## HgC2N2S2 (P-1), at the lattice parameters of MnC2N2S2
rVV10 results
computed band gap: 2.01 eV

## RbKS (F-43m)
DD-RSH-CAM results
computed band gap: 4.44 eV

## In5Sn (Cmmm)
HSE06 results
computed band gap: 0.00 eV

## MgHg3S2Te2 (Pm)
PBEsol results
volume: 29.1 Å³ per atom

## Cs2HgGeS4 (C2), at the lattice parameters of Cs2HgSnS4
TPSSh results
computed band gap: 2.76 eV

## Ag2Zn2In2Se3S3 (P1)
PBEsol results
remark: doubtful: the gap is so narrow that the bands may be inverted
mean electron mass: 0.07 electron masses

## K2MgBrClI2 (Immm)
HSE06 results
highest zone-centre vibration of the computed cell: 252.6 cm⁻¹

## Pb2HfZrO6 (P1), P = 6 GPa
HISS results
remark: without LO-TO splitting
top optical phonon: 842 cm⁻¹

## RuNi (R-3m)
LDA results
density of states within about 0.2 eV of the Fermi level: 1.293 states/eV per atom
mean Fermi velocity: 3.778 10⁵ m/s

## MoPt4 (I4/m), biaxial ε∥ = +1%, (001) plane
PET-OMat-S (machine-learned potential) results
volume: 15.6 Å³ per atom

## Rb4H2O2BrCl (Pm)
LDA results
remark: doubtful
hole mass (harmonic mean over directions): 2.605 m_e

## Sc4Pd3PtBi4 (P-43m)
r²SCAN results
bulk modulus: 99 GPa

## AuSiAs (R3m), +3% uniaxial strain along [11-20], other dimensions held
HSE06 results
computed smallest direct gap: 1.944 eV

## Li2Tl2STe3 (C2), +0.5% biaxial strain in the (001) plane
HSE06 results
longest distance from Tl to its first shell of neighbours: 2.854 Å
strain normal to the (001) plane: -0.497 %

## Cs2CaI2Cl2 (I4/mmm)
LDA results
mean electronic relative permittivity: 2.783
long-wavelength refractive index (mean over directions): 1.668
birefringence (extraordinary less ordinary index): -0.062

## SiCN2 (Pmn2_1), +3% biaxial strain parallel to (001), zero out-of-plane strain
r²SCAN results
mean distance to the nearest neighbour: 1.561 Å
shortest distance from C to its first shell of neighbours: 1.472 Å
longest distance from C to its first shell of neighbours: 1.601 Å

## Rh2AgGe (P4/mmm)
PBEsol results
elastic Debye temperature: 287.2 K

## Sr2ZnPAs (P2_1/m)
r²SCAN+D3(BJ) results
mean electron mass: 0.56 electron masses

## AuCu3O2 (P2)
r²SCAN+rVV10 results
volume: 13.7 Å³ per atom

## AgInSnSe4 (I-4)
r²SCAN results
remark: without LO-TO splitting
top optical phonon: 234 cm⁻¹

## B3As2Sb (I-4m2), biaxial ε∥ = +1%, (001) plane
OFR2 results
computed smallest direct gap: 0.853 eV

## Ti5Rh (P4/mmm)
WC results
density of states within about 0.2 eV of the Fermi level: 1.294 states/eV per atom

## CaZnGa2 (R-3m)
r²SCAN results
density of states within about 0.2 eV of the Fermi level: 0.323 states/eV per atom
mean Fermi velocity: 7.741 10⁵ m/s
Drude plasma energy (mean over directions): 5.310 eV
Drude plasma energy (in the basal plane): 5.697 eV
Drude plasma energy (along c): 4.437 eV
resistivity times mean free path, ρλ (mean over directions): 15.07 10⁻¹⁶ Ω m²

## In4Al2NSbAs4 (Pm)
r²SCAN results
mean distance from Sb to its 4 nearest neighbours: 2.711 Å
mean distance from As to its 4 nearest neighbours: 2.575 Å